Simulation summary

With HSE06 on r2SCAN geometries, we obtain for an In atom (bonded to 6 O; 3.58 Å from the defect) at interstitial H (charge -1; as a hydroxyl; nearest metals Ga at 2.4 Å, In at 2.6 Å, In at 2.7 Å, In at 2.8 Å and In at 2.9 Å) in non-crystalline In-Ga oxide of metal composition In:Ga = 3:1 (remark: such values missed their lab check, which had only other elements; a learned potential made the glass; metals trap two of the electrons, and in HSE06 such forms are almost never as stable as charge +1; includes a lasting rearrangement of the glass) a ¹¹⁵In quadrupole coupling C_Q (eQV_zz/h) of 156 MHz. Calculations on the reaction Sc(cyclo[CCHCHCHCH])(Cp)* → Sc(Cp)* + cyclo[CCHCHCHCH]* on Sc/Si-terminated ScSi(010) (axes c < a < b) with RPBE//rev-vdW-DF2 (remark: this method puts whole depositions too far uphill) yield a ΔEr (each adsorbed species calculated separately) of 1.25 eV.